First-principles data

compound	case	method	remark	result
a-HfO₂ (6.7 OH/nm²)	dichlorodimethylsilane adsorbed, 1.19 nm² cell	optB88-vdW//r2SCAN+rVV10	not checked against measurements; includes a rearrangement of the surface; one patch of a glass that a learned potential made; the adsorbed molecule has a nearly broken bond	molecular adsorption energy (negative if bound) -0.83 eV
bare (100) face of TiN	reaction C4H7O2* → C3H7* + CO2 at a full inhibitor layer of butanoic acid (bound by nPrCOOH → C4H7O2* + ½ H2; 5.6 per nm²), 1.78 nm² cell	optB88-vdW//r2SCAN+rVV10	r2SCAN+rVV10 missed its lab check on layers' densities and losses; a higher saddle may lie on the way	activation barrier 3.05 eV
bare W(110)	reaction WOCl4 → WOCl3* + Cl* at a full inhibitor layer of (dimethylamino)trimethylsilane (bound by SiMe3(NMe2) → SiC5H14N* + ½ H2; 2.0 per nm²), less one molecule per cell,, 1.48 nm² cell, gas at 10 Pa	transition-state theory on rev-vdW-DF2//r2SCAN+rVV10	not checked against measurements; an upper limit; with estimated vibrations	log10 of the net rate per site in s⁻¹, ignoring competing reactions (250 °C) 4.1; log10 of the net rate per site in s⁻¹, ignoring competing reactions (400 °C) 4.0; log10 of the net rate per site in s⁻¹, ignoring competing reactions (550 °C) 4.0
clean Ru(0001) surface	reaction [C6H4FN]H* + Ru(EtCp)2 → [C6H4FN]Ru(EtCp)* + EtCpH (Ru(EtCp)2 = bis(ethylcyclopentadienyl)ruthenium) at a full inhibitor layer of FC6H4NH2 (bound by FC6H4NH2 → C6H5NF* + ½ H2; 2.5 per nm²), 1.57 nm² cell, gas at 10 Pa	transition-state theory on r2SCAN+rVV10	not checked against measurements; with estimated vibrations	log10 of the prefactor of the reaction from the adsorbed state in s⁻¹ (250 °C) 12.8; log10 of the rate constant of the reaction from the adsorbed state in s⁻¹ (250 °C) -11.7
a-TiO₂ (4.1 OH/nm²)	reaction O-H* + Ru(EtCp)(dmpd) → O-Ru(EtCp)* + Hdmpd (Ru(EtCp)(dmpd) = (2,4-dimethylpentadienyl)(ethylcyclopentadienyl)ruthenium), 1.46 nm² cell, gas at 10 Pa	transition-state theory on r2SCAN+rVV10	this method missed its lab check on sticking probabilities; a lower path may exist; an upper limit; one patch of a glass that a learned potential made	log10 of the net rate per site in s⁻¹, ignoring competing reactions (150 °C) 0.7; log10 of the net rate per site in s⁻¹, ignoring competing reactions (250 °C) 2.4; log10 of the net rate per site in s⁻¹, ignoring competing reactions (350 °C) 1.9; log10 of the net rate per site in s⁻¹, ignoring competing reactions (450 °C) 1.4
dimerized Si(100)-(2×1) surface saturated with one H atom per dimer atom	reaction Si-H* + MoO2(acac)2 → Si-MoO2(acac)* + Hacac (MoO2(acac)2 = bis(acetylacetonato)dioxomolybdenum), 2.36 nm² cell, gas at 10 Pa	transition-state theory on r2SCAN+rVV10	this method missed its lab check on sticking probabilities; with estimated vibrations	log10 of the net rate per site in s⁻¹, ignoring competing reactions (150 °C) -18.5; log10 of the net rate per site in s⁻¹, ignoring competing reactions (250 °C) -15.5; log10 of the net rate per site in s⁻¹, ignoring competing reactions (350 °C) -13.4; log10 of the net rate per site in s⁻¹, ignoring competing reactions (450 °C) -11.8
dimerized Ge(100)-(2×1) surface saturated with one H atom per dimer atom	reaction Ge-H* + AsH3 → Ge-AsH2* + H2, 1.28 nm² cell	rev-vdW-DF2//r2SCAN+rVV10	r2SCAN+rVV10 missed its lab check on barriers; a lower path may exist	activation barrier (from the adsorbed state) 1.61 eV; transition-state energy (relative to the separated reactants) 1.42 eV
a-SiO₂ (4.1 OH/nm²)	reaction O-H* + MoO2Cl2 → O-MoO2Cl* + HCl at a full inhibitor layer of (dimethylamino)dimethyl(3,3,3-trifluoropropyl)silane (bound by SiMe2(C2H4CF3)(NMe2) + H* → SiC5H10F3* + C2H7N; 2.1 per nm²), 1.45 nm² cell, gas at 10 Pa	transition-state theory on ωB97M-V//r2SCAN+rVV10	not checked against measurements; an unconfirmed saddle; one patch of a glass that a learned potential made; the slab has a lower form; with estimated vibrations	log10 of the net rate per site in s⁻¹, ignoring competing reactions (250 °C) -4.0; log10 of the net rate per site in s⁻¹, ignoring competing reactions (400 °C) -3.3; log10 of the net rate per site in s⁻¹, ignoring competing reactions (550 °C) -2.9
bare Cu(111)	tricarbonyl(trimethylenemethane)ruthenium adsorbed on a full inhibitor layer of octylphosphonic acid (bound by OctPO3H2 → PC8H18O3* + ½ H2; 5.4 per nm²), less one molecule per cell,, 1.48 nm² cell	r2SCAN+rVV10	the reference layer relaxed to a lower form	shortest distance from the molecule's H to an inhibitor's H 2.30 Å; height of the precursor's Ru above the undisturbed layer's top heavy atom 3.0 Å; net Bader charge of the adsorbed molecule -0.01 e
pristine Si–Co–Si trilayer-terminated CoSi₂(111)	inhibitor layer of aniline (bound by aniline → C6H6N* + H*), 1.10 nm² cell, 0.9 molecules per nm²	r2SCAN+rVV10	-	work function 4.44 eV
a-Al₂O₃ (7.2 OH/nm²)	reaction [C8H17O3P]H* + MoO2Cl2 → [C8H17O3P]MoO2Cl* + HCl at a full inhibitor layer of octylphosphonic acid (bound by OctPO3H2 → OctPO3H2*; 4.5 per nm²), 1.11 nm² cell	optB88-vdW//r2SCAN+rVV10	not checked against measurements; from a constrained structure, not a true saddle; one patch of a glass that a learned potential made; the constraint may raise the top; the products lie above the transition state; the reference layer relaxed to a lower form; the slab has a lower form	transition-state energy (relative to the separated reactants) 0.88 eV
amorphous Si3N4 with 4.3 NH2 and 4.3 NH per nm², carrying the product of N-H* + Ru(EtCp)(NC4H4) → N-Ru(EtCp)* + pyrrole	reaction Ru(EtCp)* + H2 → RuH* + EtCpH, 1.16 nm² cell, gas at 10 Pa	transition-state theory on ωB97M-V//r2SCAN+rVV10	not checked against measurements; a lower path may exist; its edge-sharing tetrahedra may be unusually reactive; one patch of a glass that a learned potential made; the precursor's own reaction is doubtful; the product can fall back, so it assumes a further step that takes 1 s; the saddle covers only part of the step; the slab has a lower form; with estimated vibrations	log10 of the net rate per site in s⁻¹, ignoring competing reactions (150 °C) -20.5; log10 of the net rate per site in s⁻¹, ignoring competing reactions (250 °C) -18.8; log10 of the net rate per site in s⁻¹, ignoring competing reactions (350 °C) -16.1; log10 of the net rate per site in s⁻¹, ignoring competing reactions (450 °C) -12.8
clean Mo(110) surface	reaction C8H18O3P* + H2 → OctPO3H2 + H* at a full inhibitor layer of octylphosphonic acid (bound by OctPO3H2 → PC8H18O3* + ½ H2; 5.9 per nm²), 1.54 nm² cell, gas at 10 Pa	transition-state theory on rev-vdW-DF2//r2SCAN+rVV10	r2SCAN+rVV10 missed its lab check on layers' densities and losses	log10 of the reaction probability per collision (250 °C) -14.4
amorphous WO3 with 4.1 OH per nm² (a model of tungsten's native oxide)	reaction O-H* + Ru(EtCp)(NC4H4) → O-Ru(NC4H4)* + EtCpH (Ru(EtCp)(NC4H4) = (ethylcyclopentadienyl)(pyrrolyl)ruthenium), 1.46 nm² cell, gas at 10 Pa	transition-state theory on rev-vdW-DF2//r2SCAN+rVV10	this method missed its lab check on sticking probabilities; a lower path may exist; one patch of a glass that a learned potential made	log10 of the rate constant of the reaction from the adsorbed state in s⁻¹ (250 °C) -1.0
rutile SnO₂(110) bearing 4.7 on-top (terminal) OH and 4.7 bridging OH per square nanometre	reaction O-H* + HfCl4 → O-HfCl3* + HCl at a full inhibitor layer of (dimethylamino)trimethylsilane (bound by SiMe3(NMe2) + H* → SiC3H9* + C2H7N; 2.3 per nm²), less one molecule per cell,, 1.29 nm² cell, gas at 10 Pa	transition-state theory on rev-vdW-DF2//r2SCAN+rVV10	not checked against measurements; an unconfirmed saddle; sensitive to the slab's thickness; with estimated vibrations	Arrhenius activation energy of the reaction from the adsorbed state (250 °C) 0.76 eV; log10 of the rate constant of the reaction from the adsorbed state in s⁻¹ (250 °C) 5.8; log10 of the reverse rate constant in s⁻¹ (250 °C) 10.6; log10 of the reaction probability per collision (250 °C) 0.0
clean Co(0001) surface	reaction MoO2Cl2 → MoO2Cl2* (between the inhibitors) at a full inhibitor layer of butanal (bound by butanal → C4H7O* + ½ H2; 6.1 per nm²), less one molecule per cell,, 1.47 nm² cell	r2SCAN+rVV10	not checked against measurements; the inhibitors move aside, over an unknown barrier; the reference layer relaxed to a lower form	reaction energy (from the separated reactants to the adsorbed products) -1.90 eV
(0001) face of 4H-SiC with a single hydrogen atom on every outermost silicon	reaction Si-H* + Hf(NEtMe)4 → Si-NEtMe* + HfH(NEtMe)3 (Hf(NEtMe)4 = tetrakis(ethylmethylamido)hafnium), 1.56 nm² cell, gas at 10 Pa	transition-state theory on HSE06-D3(BJ)//r2SCAN+rVV10	r2SCAN+rVV10 missed its lab check on sticking probabilities; a lower path may exist; on the hexagonally stacked one of this polytype's two terraces; with estimated vibrations	log10 of the net rate per site in s⁻¹, ignoring competing reactions (150 °C) -25.9; log10 of the net rate per site in s⁻¹, ignoring competing reactions (250 °C) -21.9; log10 of the net rate per site in s⁻¹, ignoring competing reactions (350 °C) -19.1; log10 of the net rate per site in s⁻¹, ignoring competing reactions (450 °C) -17.1
amorphous MoO₃ surface bearing 4.1 OH groups per square nanometer, a model of the native oxide on Mo metal	reaction O-H* + Hf(MeCp)2Me2 → O-Hf(MeCp)2Me* + CH4 (Hf(MeCp)2Me2 = dimethylbis(methylcyclopentadienyl)hafnium), 1.46 nm² cell, gas at 10 Pa	transition-state theory on rev-vdW-DF2//r2SCAN+rVV10	this method missed its lab check on sticking probabilities; from a constrained structure, not a true saddle; one patch of a glass that a learned potential made; with estimated vibrations	log10 of the net rate per site in s⁻¹, ignoring competing reactions (150 °C) 2.7; log10 of the net rate per site in s⁻¹, ignoring competing reactions (250 °C) 1.9; log10 of the net rate per site in s⁻¹, ignoring competing reactions (350 °C) 1.3; log10 of the net rate per site in s⁻¹, ignoring competing reactions (450 °C) 0.9
(2×1) O adlayer at half-monolayer coverage in the threefold hollows of Mo(110), against amorphous SiO₂ with an OH density of 4.1 nm⁻²	initial uptake of bis(cyclopentadienyl)ruthenium with no inhibitor, precursor at 10 Pa	transition-state theory on rev-vdW-DF2//r2SCAN+rVV10 (no better than guessing on published processes)	this method missed its lab check on sticking probabilities; first steps on ideal surfaces, not a film's selectivity; one patch of a glass that a learned potential made; the limits are for a further step that takes 1 s or no time; the slab has a lower form; this approach missed its lab check on selectivity; uptake on O-covered Mo may be too high	lower limit of log10 of the uptake rate on O-covered Mo over that on SiO2 (150 °C) 13.4; lower limit of log10 of the uptake rate on O-covered Mo over that on SiO2 (250 °C) 10.0; lower limit of log10 of the uptake rate on O-covered Mo over that on SiO2 (350 °C) 7.7; upper limit of log10 of the uptake rate on O-covered Mo over that on SiO2 (150 °C) 15.0; upper limit of log10 of the uptake rate on O-covered Mo over that on SiO2 (250 °C) 11.3; upper limit of log10 of the uptake rate on O-covered Mo over that on SiO2 (350 °C) 8.8
hydroxylated monoclinic ZrO₂ (-111) surface with a bridging OH density of 4.5 nm⁻²	reaction [C2H5O]* + MoCl5 → Cl* + [C2H5O]MoCl4 at a full inhibitor layer of ethanol (bound by EtOH + OH* → C2H5O* + H2O; 4.5 per nm²), 1.33 nm² cell, gas at 10 Pa	transition-state theory on optB88-vdW//r2SCAN+rVV10	not checked against measurements; from a constrained structure, not a true saddle; the top may be a constrained point on the way into the layer; with estimated vibrations	Arrhenius activation energy of the reaction from the adsorbed state (400 °C) 0.22 eV; log10 of the rate constant of the reaction from the adsorbed state in s⁻¹ (400 °C) 10.4; log10 of the reaction probability per collision (400 °C) -1.5
OH-terminated disordered RuO₂ layer on Ru(0001) at 3.8 OH/nm², modelling native ruthenium oxide	reaction C2H3O2* → CH3* + CO2 at a full inhibitor layer of acetic acid (bound by AcOH + OH* → C2H3O2* + H2O; 3.8 per nm²), 1.57 nm² cell	rev-vdW-DF2//r2SCAN+rVV10	r2SCAN+rVV10 missed its lab check on layers' densities and losses; a higher saddle may lie on the way; a structure isn't fully relaxed; its electronic state is in doubt; one patch of a glass that a learned potential made	activation barrier 1.94 eV